Simulation summary

Task: estimate the hybrid DFT (HSE06) result for interstitial In in In3GaO6 (space group R-3) (remark: further charges may be stable).
Answer: (3+/2+) level relative to the valence band maximum 2.79 eV, (3+/2+) level's depth below the conduction band minimum 0.21 eV, (2+/+) level relative to the valence band maximum 2.90 eV, (2+/+) level's depth below the conduction band minimum 0.09 eV, (+/0) level relative to the valence band maximum 2.97 eV and (+/0) level's depth below the conduction band minimum 0.02 eV

Q: What does r2SCAN+rVV10 with HSE06 band edges give for vanadium substituting for Cu in CuHg₂AlSe₄ (space group No. 82) (remark: further charges may be stable)?
A: The (2+/+) level relative to the valence band maximum is 0.73 eV and the (2+/+) level's depth below the conduction band minimum is 0.14 eV.

Task: estimate the DD-RSH-CAM result for V_Sb in Na₂AuSb (space group No. 63).
Answer: (+/0) level relative to the valence band maximum 0.80 eV and (+/0) level's depth below the conduction band minimum 0.00 eV

Task: estimate the r2SCAN+rVV10 with HSE06 band edges result for V_Mg in Ba₂MgAs₂ (space group No. 36).
Answer: (−/2−) level relative to the valence band maximum 0.25 eV and (−/2−) level's depth below the conduction band minimum 1.21 eV

Task: estimate the DD-RSH-CAM result for P_Ga in zinc-blende gallium(III) phosphide.
Answer: (2+/+) level relative to the valence band maximum 1.10 eV, (2+/+) level's depth below the conduction band minimum 1.22 eV, (+/0) level relative to the valence band maximum 1.43 eV, (+/0) level's depth below the conduction band minimum 0.89 eV, (0/−) level relative to the valence band maximum 2.02 eV and (0/−) level's depth below the conduction band minimum 0.31 eV

Q: What does hybrid DFT (HSE06) give for interstitial Ge in Y4GeO8 (space group Pnma) (remark: further charges may be stable)?
A: The (4+/2+) level relative to the valence band maximum is 2.45 eV, the (4+/2+) level's depth below the conduction band minimum is 2.56 eV, the (2+/0) level relative to the valence band maximum is 2.90 eV and the (2+/0) level's depth below the conduction band minimum is 2.11 eV.

Task: estimate the r2SCAN+rVV10 with HSE06 band edges result for Zn_Cu in AgCuZnSnSe₄ (space group No. 82).
Answer: (+/0) level relative to the valence band maximum 0.78 eV and (+/0) level's depth below the conduction band minimum 0.01 eV

Q: What does PBE0 give for La_Hf-S_O in monoclinic hafnium dioxide (space group No. 14) (remark: a level of La_Hf–S_O may be missing)?
A: The (+/−) level relative to the valence band maximum is 2.68 eV.